Calculated properties

non-crystalline InGaZnO4 formed by cooling at 270 kelvin per picosecond, Zn atom (bonded to 4 O; 3.55 Å from the defect) at an O vacancy (charge +2; the missing O was bonded to 1 In and 2 Zn; nearest metals Zn at 2.6 Å, Zn at 2.7 Å, In at 3.1 Å, Zn at 3.5 Å and Ga at 3.6 Å) by r2SCAN (remark: such values missed their lab check; a learned potential made the glass; includes a lasting rearrangement of the glass) → electric quadrupole interaction constant C_Q(⁶⁷Zn) 24.1 MHz, EFG asymmetry parameter η 0.54